DFT results

## am-HfO2 with a surface F concentration of 6.7 at./nm², O atom (bonded to H and C, and to Hf of the surface; donating an H bond to F) of intact adsorbed EtOH, coverage 0.84 per nm²
PBEsol ΔSCF on r2SCAN+rVV10 geometries results
remark: not checked against measurements; one small patch, and a learned potential made the glass; the surface is metastable, as it has a lower form; a bond of the surface opens
O 1s XPS binding-energy shift relative to O bonded to H and C in gaseous ethanol: 0.41 eV

## amorphous In-Ga-Zn-O (In:Ga:Zn = 3:2:1), O atom (neighbours Ga at 1.79 Å (which has 4 O), Zn at 2.01 Å (5 O), In at 2.06 Å (5 O)), defect-free, quenched sample 6, 1 eV broadening, energy scale calibrated to ZnO's measured peak
r2SCAN with a full core hole results
remark: such values missed their lab check; a learned potential made the glass
leading-edge position of the O K-edge XAS at σ_abs = 0.25 Mb: 531.94 eV
intensity-weighted mean energy of the O K-edge absorption (528–548 eV): 538.62 eV
oxygen K-edge absorption peak energy (1st of 4 peaks): 534.1 eV
energy position of oxygen K-edge XANES peak 2 of 4: 537.1 eV
O K-edge XANES peak position (peak 3 of 4): 540.2 eV
oxygen K-edge absorption peak energy (4th of 4 peaks): 546.1 eV

## fcc Rh Σ9 (114)[1-10] symmetrical tilt grain boundary containing O, interstitial, 0.82 solute atoms per nm²
r²SCAN results
shortest O-Rh contact: 1.94 Å
QTAIM (Bader) atomic charge of the O solute: -0.86 e
normal expansion relative to the clean grain boundary: 0.07 Å

## bare WC(0001), ending in W, ordered monolayer of the phosphonic acid C10H6F17O3P (R-PO(OH)2 → RPO3H* + ½ H2, R = 1H,1H,2H,2H-perfluorodecyl), 3.42 molecules per nm², 1 per cell
r2SCAN+rVV10 on rev-vdW-DF2 geometries results
remark: not checked against measurements
ΔE_rxn per molecule (vs uncoated surface + gas, negative if favourable): -3.58 eV
substrate workfunction (WF) before SAM deposition: 5.14 eV

## hydroxylated α-cristobalite SiO2(101) (single silanols, 4.9 OH/nm²), band of the bend of SiH bonded to two N and O (the higher in wavenumber of 2 such; one mode per cell) at the reacting site after the step O-SiMe3* + SiH(NMe2)3 → O-SiH(NMe2)2* + SiMe3(NMe2) (earlier: SiMe3(NMe2) binds at O-H and loses NMe2 as HNMe2), 1.6 nm² cell
GGA-PBEsol results
remark: such values missed their lab check in r2SCAN+rVV10; the product may have lower forms
harmonic frequency ω: 837 cm^-1

## wurtzite ZnO [P63mc], sodium substituting for zinc neighboring an oxygen vacancy, net spin 0 μB at charge +1 and 1 μB at charge 0
r²SCAN results
remark: one charge is never the lowest (negative U); one charge would lose its carrier to a band; such values missed their lab check
reorganization energy in charge state +1, from the optimized geometry of charge state 0: 1.11 eV
S (q = +1, from the q = 0 geometry): 72
accepting-mode phonon energy ħΩ for charge state +1, along the +1/0 configuration coordinate: 13 meV
accepting-mode phonon energy ħΩ for charge state 0, along the +1/0 configuration coordinate: 13 meV

## silicon-rich hydrogenated amorphous silicon nitride (SiN:H) with 13% H (modelled as Si52N56H16), reaction Si-H + NH3 → Si-NH2 + H2 of one molecule with one Si-H bond, at one 1.49 Å bond picked as typical, with the attacked Si bonded to 1 H, 2 N and 1 Si, and the leaving H to 1 Si
r2SCAN+rVV10 results
remark: not checked against measurements; the glass is a bond-switching model
reactant complex energy with respect to the isolated molecule and the empty glass: 0.95 eV

## wurtzite AlN [P63mc], gallium substituting for aluminum neighboring an aluminum vacancy, charge 0, spin 3/2, about Cs symmetry, nucleus: Al with 4 N at 1.86 to 1.89 Å, 1.86 Å from the atom with the most spin, mean of 2 alike, the higher in isotropic coupling's size of 2 such
DD-PBE0 on HSE06 geometries results
aluminum-27 nuclear quadrupole coupling eQV_zz/h: -2.70 MHz
N↑ − N↓ in the atom's Voronoi cell: -0.001 electrons